DFT results

NbC [P-6m2], +0.8% uniaxial strain along [0001] / HSE12 / density of states within about 0.2 eV of the Fermi level 0.530 states/eV per atom
Cu2AlF5 (copper aluminum fluoride) [Immm] / PET-MAD-S 1.6 (machine-learned potential) / formation energy -2.44 eV/atom
TiSnTaS6 [P3m1] / optB88-vdW / density of states within about 0.2 eV of the Fermi level 0.293 states/eV per atom
Al3B3Sb4As2 [P3m1] / PBEsol / volume 21.5 Å³/atom
Ca3Cu2Hg2P4 (calcium copper mercury phosphide) [P-3m1] / PBEsol / formation energy -0.65 eV/atom
Cd2HgMgTe4 (cadmium mercury magnesium telluride) [Cm] / PBEsol / formation energy -0.43 eV/atom
K2AgBr7 [I4/mmm] / LAK / hole mass (harmonic mean over directions) 0.391 m_e
Cu4P3S4 [P-1] / HSE06 / calculated band gap 1.99 eV
intermetallic AgCuCd4 [C2/m] / PBEsol / density of states within about 0.2 eV of the Fermi level 0.210 states/eV per atom
intermetallic CoGaAl2 [Cmcm] / r2SCAN+rVV10 / density of states within about 0.2 eV of the Fermi level 0.364 states/eV per atom
intermetallic CoPtNi2Ag4 [I4mm] / r²SCAN (remark: without LO-TO splitting) / highest zone-center phonon 215 cm-1
BaLaCoRuO6 [I-4] / HSE06 (remark: doubtful) / calculated band gap 1.02 eV